wurtzite BeO (#186), defect pair of an O vacancy and a Be vacancy, charge -2, atom: O with 3 Be at 1.54 to 1.55 Å, 1.8 Å from the defect; PBEsol ΔSCF on r2SCAN geometries (remark: such values missed their lab check); core-level O 1s binding-energy shift (relative to the perfect crystal) -2.72 eV
SiMe3F adsorbed on a free monolayer of MoS2, 0.72 intact molecules per nm²; ωB97M-V//r2SCAN+rVV10 (remark: not checked against measurements); adsorption energy (negative if bound) -0.40 eV
boron at the coincidence interface joining Rh(111) to a graphene bilayer, solute density one per 0.81 nm², 13:16 coincidence cell, 13.9° rotation, graphene strained by -1.6% and -1.6%; r2SCAN+rVV10 (remark: not checked against measurements; an idealized interface, with no sites tried inside the graphene); segregation energy from an interstitial site in bulk Rh (negative if bound) (most stable site) -0.49 eV
fragmentation of gaseous SeO2Cl2⁺ to SeOCl2⁺ and a neutral O atom; ωB97M-V//ωB97X-D3(BJ) (remark: not checked against measurements); dissociation energy at 0 K 1.43 eV
amorphous SiO2 surface with an OH density of 4.1 nm⁻², reaction O-H* + BCl3 → O-BCl2* + HCl, cell footprint 1.45 nm²; HSE06-D3(BJ)//r2SCAN+rVV10 (remark: not checked against measurements; one patch of a glass that a learned potential made; the slab has a lower form); reaction energy (from the separated reactants to the adsorbed products) -0.83 eV; reaction energy (from the separated reactants to the separated products) -0.47 eV; desorption energy of the gaseous product 0.36 eV
pair of neutral Mg and Fe atoms in vacuum, energies in the center-of-mass system, collision at zero impact parameter, lowest state found; scalar-relativistic MP2 (remark: not checked against measurements; less sure, as one determinant describes the pair poorly); distance of closest approach (at 30 eV) 1.137 Å
otherwise H-terminated Si(001)-(2×1) with rebonded SB steps, reaction BCl3(g) → BCl2* + Cl* (dissociative adsorption) at two neighbouring rebonded atoms at a step's foot (bare Si and bare Si), cell cross-section 4.73 nm² parallel to the surface; r2SCAN+rVV10 (remark: not checked against measurements); reaction energy (from the separated reactants to the product) -2.62 eV
PH2⁻ formation through loss of neutral OH in DEA to gaseous PH2(OH); CCSD(T)//ωB97X-D3(BJ) (remark: not checked against measurements); thermochemical threshold energy at 0 K 2.53 eV